With PET-MAD-S 1.6 (machine-learned potential), we obtain for orthorhombic Al5N2As3 (Imm2, #44) an E_f of -0.74 eV atom⁻¹.
With DFT (PBEsol), we obtain for cubic HfIn3N4 (Pm-3m, #221) ((110) biaxial strain, ε = +0.8%) (remark: without LO-TO splitting) a maximum zone-center phonon frequency (no LO-TO splitting) of 466 1/cm.
Calculations on tetragonal K2CaCdSb2 (P-4m2, #115) with DFT (PBEsol) (remark: doubtful) yield a hole effective mass (harmonic mean over directions) of 0.311 m_0.
Calculations on orthorhombic RuCoAl (Cmcm, #63) ((001) biaxial strain, ε = +1.6%) with r2SCAN meta-GGA yield a V/N of 13.2 Å³/atom.
Calculations on triclinic Si3GeO8 (P1, #1) with r2SCAN meta-GGA yield a V/N of 16.1 Å³/atom.
With HISS, we obtain for LiFeCl4 (I-4) (remark: doubtful: it relaxed to a cell whose proportions differ from the given one's by over 8%) a B0 of 3 GPa.
With DFT (PBEsol), we obtain for HfTi2Ru3Fe3Ge3 (Imm2) an E_f of -0.57 eV atom⁻¹.
Calculations on trigonal Pt3Au2 (P-3m1, #164) with HSE06 hybrid DFT yield a V/N of 16.1 Å³/atom.